r2SCAN meta-GGA run on amorphous In-Zn oxide (In:Zn = 1:3), O atom (bonded to 1 In and 3 Zn; 2.75 Å from the defect) at an O vacancy holding one H (charge +1; as H on metal; the missing O was bonded to 1 In and 3 Zn; nearest metals In at 1.9 Å, Zn at 2.0 Å, Zn at 2.0 Å, Zn at 2.3 Å and Zn at 3.4 Å) (remark: such values missed their lab check; a learned potential made the glass; includes a lasting rearrangement of the glass) finished: quadrupole coupling C_Q of ¹⁷O = 4.13 MHz, field-gradient asymmetry η = 0.78
r²SCAN with semicore states run on low-density amorphous structure of InGaZnO4 at 4.75 grams per cubic centimetre, O atom (bonded to 1 In, 1 Ga and 1 Zn at 1.85 to 2.02 Å), non-defective cell, melt-quench realization 6 (remark: such values missed their lab check; a learned potential made the glass) finished: quadrupole coupling C_Q of ¹⁷O = 5.53 MHz
r²SCAN with semicore states run on amorphous indium gallium zinc oxide with an atomic ratio of In:Ga:Zn = 4:1:1, O atom (bonded to 2 In and 2 Zn at 2.01 to 2.22 Å), non-defective cell, melt-quench realization 2 (remark: such values missed their lab check; a learned potential made the glass) finished: quadrupole coupling C_Q of ¹⁷O = -2.02 MHz
r2SCAN meta-GGA run on amorphous indium gallium zinc oxide with an atomic ratio of In:Ga:Zn = 2:2:1, O atom (bonded to 1 In and 2 Ga at 1.81 to 2.12 Å), non-defective cell, melt-quench realization 2 (remark: such values missed their lab check; a learned potential made the glass) finished: quadrupole coupling C_Q of ¹⁷O = -4.22 MHz, field-gradient asymmetry η = 0.85
HSE06 on r²SCAN geometries run on amorphous indium zinc oxide with an atomic In:Zn ratio of 1:5, O atom (bonded to 1 In and 3 Zn; 3.13 Å from the defect) at interstitial H (charge -1; as H on metal; nearest metals Zn at 1.7 Å, Zn at 1.7 Å, In at 2.7 Å, In at 3.0 Å and Zn at 3.0 Å) (remark: such values missed their lab check; a learned potential made the glass; usually not the lowest form at this charge) finished: quadrupole coupling C_Q of ¹⁷O = -2.13 MHz
LAK on r²SCAN geometries run on amorphous indium gallium zinc oxide with an atomic ratio of In:Ga:Zn = 3:1:2, O atom (bonded to 2 In and 1 Ga; to 2 In, 1 Ga and 1 Zn without the defect; 3.48 Å from the defect) at an O vacancy (charge +2; the missing O was bonded to 1 In, 1 Ga and 2 Zn; nearest metals Zn at 2.0 Å, Zn at 2.3 Å, In at 2.6 Å, Ga at 2.6 Å and In at 3.3 Å) (remark: such values missed their lab check; a learned potential made the glass) finished: quadrupole coupling C_Q of ¹⁷O = 4.74 MHz
HSE06 on r²SCAN geometries run on amorphous indium gallium zinc oxide with an atomic ratio of In:Ga:Zn = 1:3:2, O atom (bonded to 2 Ga and 1 Zn at 1.82 to 1.97 Å) (the lower in coupling of 2 such), non-defective cell, melt-quench realization 5 (remark: such values missed their lab check; a learned potential made the glass) finished: quadrupole coupling C_Q of ¹⁷O = 4.27 MHz
HSE06 on r²SCAN geometries run on amorphous Ga2O3, O atom (bonded to 3 Ga; 3.49 Å from the defect) at interstitial H (charge -1; as a hydroxyl; nearest metals Ga at 2.2 Å, Ga at 2.7 Å, Ga at 3.0 Å, Ga at 3.2 Å and Ga at 3.3 Å) (remark: such values missed their lab check; a learned potential made the glass; metals trap two of the electrons, and in HSE06 such forms are almost never as stable as charge +1; includes a lasting rearrangement of the glass) finished: quadrupole coupling C_Q of ¹⁷O = 6.96 MHz